HSE06 run on rocksalt ScN (space group Fm-3m) finished: calculated smallest direct gap = 2.017 eV [lab value: smallest direct gap = 2.1 eV (rock-salt)]
PBEsol run on corundum-type Ga2O3, +1.5% axial strain in the [1-100] direction finished: calculated smallest direct gap = 2.829 eV [lab value: unstrained Ga2O3 (corundum, R-3c): smallest direct gap = 5.32 eV]
rev-vdW-DF2 run on ZrSSe (space group P3m1), on the lattice of SnSSe finished: calculated smallest direct gap = 1.040 eV
r²SCAN run on InGa7P8 (space group P3m1), +3% biaxial strain in the (0001) plane, other dimensions held finished: calculated smallest direct gap = 1.020 eV
HSE06@PBE run on WSnO5 (space group Pm) finished: calculated smallest direct gap = 2.729 eV
PBE0 run on TiZrBa2O6 (space group P4/mmm), (001) biaxial strain, ε = -4.5% finished: calculated smallest direct gap = 4.236 eV
PBE+D3(BJ) run on NaH2N (space group P42/ncm) finished: calculated smallest direct gap = 2.583 eV
vdW-DF-cx run on Cd2SeTe (space group Pmn21) finished: calculated smallest direct gap = 0.320 eV